DFT results

Task: estimate the r2SCAN result for dissolved K in MoN in Pnma (rich limits set by the pure elements or spontaneous vacancies, ignoring other compounds) (remark: this method missed its lab check; the perfect host can distort, which makes this less sure; this route is in doubt).
Answer: Mo-rich equilibrium activation enthalpy of diffusion via V_Mo, with its most stable site as the zero of energy 2.97 eV and equilibrium E_a for Mo-vacancy-assisted diffusion from the ground-state site, N-rich 1.95 eV

Task: estimate the optB86b-vdW on r2SCAN geometries result for Ni dissolved in trimolybdenum silicide in Pm3̄n (rich limits set by the pure elements or spontaneous vacancies, ignoring other compounds) (remark: the same calculation in r2SCAN missed its lab check; this route is in doubt).
Answer: Mo-rich equilibrium activation enthalpy of diffusion via V_Mo, with its most stable site as the zero of energy 5.09 eV and equilibrium E_a for Mo-vacancy-assisted diffusion from the ground-state site, Si-rich 3.31 eV